Simulation summary

HSE06 (partly with r²SCAN force constants) + T-matrix and Boltzmann transport gives a chlorine substitutional (ClC) in cubic diamond (C) (net charge: -1, unpaired electrons: 2, free-carrier scattering omitted) (remark: the same calculation in r2SCAN missed its lab check on dopants that give free carriers; leaves out scattering by the defect's spin or reorientation; from a small supercell, whose images affect the defect strongly) a critical defect concentration for a 10% drop in κ_L at room temperature of 1.3e+18 cm^-3 and a critical defect concentration for a 50% drop in κ_L at room temperature of 1.9e+19 cm^-3. HSE06 (partly with r²SCAN force constants) + T-matrix and Boltzmann transport predicts that a substitutional oxygen impurity at the phosphorus site (OP) in zincblende BP (-1 charge state, O displaced from the lattice site on relaxation, without phonon–carrier scattering) (remark: the same calculation in r2SCAN missed its lab check on dopants that give free carriers; from a small supercell, whose images affect the defect strongly) has a critical defect concentration for a 10% drop in κ_L at room temperature of 1.6e+18 cm^-3 and a critical defect concentration for a 50% drop in κ_L at room temperature of 2.7e+19 cm^-3. HSE06 (partly with r²SCAN force constants) + T-matrix and Boltzmann transport predicts that a substitutional fluorine impurity at the carbon site (FC) in 4H-SiC (4H, C(h) site, q = -1, F off-center, no phonon–carrier scattering, orientational average) (remark: the same calculation in r2SCAN missed its lab check on dopants that give free carriers; the defect's scattering is probably a little low; from a small supercell, whose images affect the defect strongly) has a critical defect concentration for a 10% drop in κ_L at room temperature of 2.2e+18 cm^-3 and a critical defect concentration for a 50% drop in κ_L at room temperature of 4e+19 cm^-3. r²SCAN + T-matrix and Boltzmann transport predicts that a substitutional lanthanum impurity at the gallium site (LaGa) in β-Ga2O3 (charge-neutral defects at octahedral gallium sites, mean over crystal directions) (remark: this method missed its lab check) has a critical defect concentration for a 10% drop in κ_L at room temperature of 1.6e+19 cm^-3 and a critical defect concentration for a 50% drop in κ_L at room temperature of 2.7e+20 cm^-3.